Simulation summary

Q: What does r²SCAN+rVV10 give for fluorite-type PtSn2 [Fm-3m]?
A: The calculated density is 10.69 g/cm3, the E$_{hull}$ (compound itself excluded from the hull) is -15 meV atom⁻¹, the cohesive energy is 4.81 eV atom⁻¹ and the electronic density of states at the Fermi level N(E$_{F}$) is 0.30 per eV per atom.

Task: estimate the VASP (PBEsol) result for nitrogen-doped ZnSe with a dopant concentration of 10^18 cm⁻³, annealed at 600 °C after growth at 600 °C, an anion share of 0 and a hydrogen partial pressure of 10^0 bar.
Answer: common logarithm of the number of holes per cubic centimeter 17.76, acceptor ionization energy 0.0820 eV and dopant supersaturation -0.211 eV

Task: estimate the r²SCAN+U result for CaCrSi$_{4}$O$_{10}$ [P4/ncc].
Answer: formation energy per atom -3.0 eV atom⁻¹

Task: estimate the DFT (r2SCAN) result for MgB$_{2}$H$_{2}$F$_{6}$ [R$\bar{3}$].
Answer: calculated density 2.03 g/cm3, E$_{hull}$ (compound itself excluded from the hull) 29 meV atom⁻¹ and cohesive energy 4.71 eV atom⁻¹